Calculated properties

When the reaction AlMe3 → AlMe2* + Me* (AlMe3 = trimethylaluminium) at a full inhibitor layer of (dimethylamino)trimethylsilane (bound by SiMe3(NMe2) → SiC5H14N* + ½ H2; 2.0 per nm²), less one molecule per cell, on clean W(110) surface (simulation cell cross-section 1.48 nm²) is calculated with r²SCAN+rVV10, the transition-state Al–C distance (reacting atoms) is 2.53 Å, the transition-state Al–W distance (reacting atoms) is 2.72 Å and the transition-state C–W distance (reacting atoms) is 2.30 Å.